DFT results

DFT (r2SCAN) gives β-Ga2O3 (C2/m) with I on 5.56% of the O sites (3.2×10²¹ cm⁻³) (periodic array of neutral dopants, site beside 3 Ga (1 of them tetrahedral), at the undoped r2SCAN lattice, no spin-orbit coupling) (remark: the same calculation in HSE06 missed its lab check; the mass is rough, as the band is strongly mixed) an optical effective mass of the electrons of 0.660 m_e and a unscreened plasma energy of 2.57 eV.

DFT (r2SCAN) predicts that an In atom (bonded to 5 O; 2.58 Å from the defect) at interstitial H (charge +1; as a hydroxyl; nearest metals In at 2.6 Å, In at 2.8 Å, In at 2.9 Å, In at 2.9 Å and In at 3.1 Å) in amorphous In-Zn oxide (In:Zn = 5:1) (remark: such values missed their lab check, which had only other elements; a learned potential made the glass) has a quadrupole coupling C_Q of ¹¹⁵In of 359 MHz and a field-gradient asymmetry η of 0.29.

DFT (r2SCAN) gives Be on B's site next to N on B's site in h-BN (P63/mmc) (at the measured lattice, charge +1, Cs symmetry) a bond length N-N (the shortest at the defect) of 1.296 Å, a mean distance from Be to 2 N neighbours (for the defect's Be) of 1.521 Å and a net spin moment of 0 μB.

HSE06-D3(BJ)//r2SCAN+rVV10 gives the etch step *SnF2 + *O + HF(g) + HF(g) → *SnF2-F + *O-H + HF(g) (HF splitting its H-F bond over SnF2 and O, with a second HF as the proton's relay) on fluorinated rutile SnO2(110) with 4.7 terminal and 4.7 bridging F per nm² (initial-state d(Sn–O) = 2.02, 2.02, 2.03, 2.03 Å, d(Sn–F) = 2.08, 2.08 Å, 1.29 nm² surface cell) (remark: not checked against measurements; sensitive to the slab's thickness) an activation barrier (from the adsorbed state) of 1.31 eV, a transition-state energy (relative to the separated reactants) of 0.54 eV, a reverse barrier (from the adsorbed products) of 0.06 eV and an overall barrier (largest rise from any state to a later one, desorption included) of 1.81 eV.

rev-vdW-DF2 gives an ordered monolayer of the alkene C8H8 (Ge-H* + R-CH=CH2 → Ge-CH2CH2R*, R = phenyl) on H–Ge(111) (one H on each surface Ge) (3.61 molecules/nm², 2 per cell) (remark: this kind of calculation missed its lab check; such tilts were far too large) a mean tilt of the tails from the surface normal of 17 degrees.

HSE06 ΔSCF on r2SCAN geometries predicts that Nb on Hf's site next to interstitial N in monoclinic HfO2 (P21/c) (charge 0, on the O site with 3 Hf at 2.04 to 2.14 Å, atom: O with 1 N at 1.47 Å, 1 Nb at 2.01 Å and 2 Hf at 2.18 to 2.68 Å, part of the defect) (remark: such values missed their lab check) has a core-level O 1s binding-energy shift (relative to the mean over O's sites in the perfect crystal) of 1.47 eV.

ωB97M-V/SMD//B3LYP-D4 predicts that H3PO4-mediated Si–N bond cleavage in the SiF3-N(SiH3)2 cluster model of SiN_x in water (plus 2 explicit H2O, etchant conc. 1 M, proceeding associatively) (remark: this method missed its lab check) has an electronic energy of the product complex relative to the separated reactants of -84.6 kJ/mol.

DFT-PBEsol predicts that diffusion of the interstitial C along the coincidence interface of Si-terminated NiSi2(111) with Si-terminated 3C-SiC(111) (matched at 9:13 surface cells, rotated by 13.9°, SiC strained by 2.9% and 2.9%) (remark: the same calculation in r2SCAN missed its lab check; an idealized interface; some host atoms leave their sites in the lowest form) has a segregation energy from the same defect in bulk NiSi2 (negative if bound) of -1.62 eV.